Calculated properties

## gas-phase ion-pair formation e⁻ + Nb(vinyl)Cl4 → NbCl4⁻ + C2H3⁺ + e⁻
CCSD(T)//ωB97X-D3(BJ) results
remark: not checked against measurements; a large triples correction
thermochemical threshold energy at 0 K: 8.12 eV

## gas-phase ion-pair formation e⁻ + NiCl2(SMe2) → NiCl2⁻ + Me2S⁺ + e⁻
CCSD(T)//ωB97X-D3(BJ) results
remark: not checked against measurements
thermochemical threshold energy at 0 K: 6.72 eV

## gas-phase dissociative electron attachment e⁻ + Ti(NMe2)3(OSiH3) → Ti(NMe2)3 + SiH3O⁻
r2SCAN-D4//ωB97X-D3(BJ) results
remark: not checked against measurements
thermochemical threshold energy at 0 K: 2.29 eV

## the gas-phase dissociative ionization e⁻ + LaPhCl2 → LaCl2⁺ + Ph + 2 e⁻
B2GP-PLYP-D3(BJ)//ωB97X-D3(BJ) results
remark: not checked against measurements
thermochemical threshold energy at 0 K: 9.38 eV

## gas-phase ion-pair formation e⁻ + SbH2(NEt2) → SbH(NEt2)⁺ + H⁻ + e⁻
r2SCAN-D4//ωB97X-D3(BJ) results
remark: not checked against measurements
thermochemical threshold energy at 0 K: 8.40 eV

## gas-phase dissociative ionization e⁻ + VEt4 → VEt3 + C2H5⁺ + 2 e⁻
PBE0-D3(BJ)//ωB97X-D3(BJ) results
remark: not checked against measurements
thermochemical threshold energy at 0 K: 10.08 eV

## gas-phase ion-pair formation e⁻ + HfF(NMe2)2 → HfF(NMe2)⁻ + NMe2⁺ (rearranged) + e⁻
B2GP-PLYP-D3(BJ)//ωB97X-D3(BJ) results
remark: not checked against measurements
thermochemical threshold energy at 0 K: 9.28 eV

## PF3⁺ + Ni(CO) + 2e⁻ fragmentation channel of gas-phase Ni(CO)(PF3) under electron impact
CCSD(T)//ωB97X-D3(BJ) results
remark: not checked against measurements; some of this molecule's thresholds have a large triples correction
thermochemical threshold energy at 0 K: 12.96 eV